{"compound": "C9H14O5", "space_group": "No. 4", "method": "HSE", "calculated band gap [eV]": 6.16}
{"compound": "Y3Ru2Zn", "space_group": "No. 123", "method": "r²SCAN", "bulk modulus [GPa]": 91}
{"compound": "ordered Ta0.5Nb0.5Co3", "space_group": "No. 25", "method": "r²SCAN", "volume [Å³/atom]": 12.4}
{"compound": "YNi3P2", "space_group": "No. 12", "method": "r²SCAN", "volume [Å³/atom]": 13.5}
{"compound": "BaSr2In2", "space_group": "No. 127", "method": "r²SCAN", "quadrupole coupling size (Sr) [MHz]": 17.2, "highest NQR line (Sr) [MHz]": 2.80, "field gradient Vzz (In) [×10²¹ V/m²]": 8.93, "field gradient's asymmetry (In)": 0.21, "quadrupole coupling size (In) [MHz]": 167, "highest NQR line (In) [MHz]": 27.7}
{"compound": "Ag3TaS4", "space_group": "No. 31", "method": "r²SCAN", "electron density of states mass [m_e]": 4.7, "effective density of conduction states at 300 K [per cm³]": 2.6e+20, "distance to the next conduction band [eV]": 0.00, "hole mass [m_e]": 0.97, "hole density of states mass [m_e]": 0.95, "effective density of valence states at 300 K [per cm³]": 2.3e+19}
{"compound": "NbFeRu2", "space_group": "Fm-3m", "method": "r²SCAN", "permittivity at 633 nm (ε1)": 7.9, "permittivity at 633 nm (ε2)": 24}
{"compound": "La4RhSe3", "space_group": "No. 65", "method": "r²SCAN+rVV10", "unscreened plasma energy of free electrons [eV]": 2.51, "least unscreened plasma energy over polarisations [eV]": 1.87, "lowest plasmon [eV]": 11.52, "sunlight absorbed by an opaque piece [%]": 62, "daylight through a 10 nm film [%]": 56, "width of hyperbolic range [eV]": 0.00}